MgCdZn2S4 in I-42m, P_S by r²SCAN, against HSE06's band edges → defect donor level below the conduction band edge 2.51 eV, deepest defect level measured from the nearest band edge 1.37 eV, acceptor transition level of the dopant relative to the valence-band maximum 1.37 eV
BeSi2CN2 in Cm, V on Be's site by r²SCAN, against HSE06's band edges → defect donor level below the conduction band edge 0.72 eV, acceptor transition level relative to the valence band maximum 3.70 eV, depth of the deepest energy level introduced by vanadium 1.00 eV
NbO2 in P2_1/c, H_i by r²SCAN, against HSE06's band edges → defect donor level below the conduction band edge 0.11 eV, acceptor transition level relative to the valence band maximum 1.06 eV, deepest defect level measured from the nearest band edge 0.11 eV, ΔE_form(H_i, q = +1) at the VBM 0.68 eV
K3SiPo3 in C2/c, interstitial H by r²SCAN+rVV10, against HSE06's band edges → defect donor level below the conduction band edge 0.79 eV, acceptor transition level relative to the valence band maximum 1.11 eV, deepest defect level measured from the nearest band edge 0.79 eV